Task: estimate the r2SCAN+D3(BJ)-ATM result for BaPdO3 (C2/m) (remark: doubtful).
Answer: electron band mass 1.14 m₀